First-principles data

Task: estimate the PBEsol (partly with r2SCAN force constants) + T-matrix and Boltzmann transport result for Pb_{Zn} in zinc indium gallium oxide ZnInGaO4 [R3m] (ordered host, defect charge +2, carrier scattering of phonons omitted, direction-averaged) (remark: the same calculation in r2SCAN missed its lab check on dopants that give free carriers; the defect's scattering is probably a little low; the real, disordered material conducts heat much less well).
Answer: defect concentration at which κ_latt(300 K) is 10% below its defect-free value 1.5e+19 cm^-3 and defect concentration at which κ_latt(300 K) is 50% below its defect-free value 3.6e+20 cm^-3

Task: estimate the r2SCAN + T-matrix and Boltzmann transport result for F_{i} in monoclinic HfO2 (charge state -1, free-carrier scattering neglected, directionally averaged) (remark: this method missed its lab check on dopants that give free carriers; the defect's scattering is probably a little low; the host's anharmonic force constants fit less well than usual).
Answer: defect concentration at which κ_latt(300 K) is 10% below its defect-free value 3.8e+19 cm^-3 and defect concentration at which κ_latt(300 K) is 50% below its defect-free value 6.1e+20 cm^-3

Q: What does PBEsol (partly with r2SCAN force constants) + T-matrix and Boltzmann transport give for Na_{C} in 4H-SiC [P6_3mc] (4H, hexagonal C site, q=+2, 1 unpaired e⁻, Na in a vacancy–interstitial-like position, free-carrier scattering neglected, orientation average) (remark: the same calculation in r2SCAN missed its lab check on dopants that give free carriers; the defect's scattering is probably a little low; leaves out scattering by the defect's spin or reorientation; may not be converged in the phonon mesh; from a small supercell, whose images affect the defect strongly; rough, as a distortion around the defect is nearly unstable; sensitive to a small gap between the defect's levels)?
A: The defect concentration at which κ_latt(300 K) is 10% below its defect-free value is 2e+18 cm^-3 and the defect concentration at which κ_latt(300 K) is 50% below its defect-free value is 3.2e+19 cm^-3.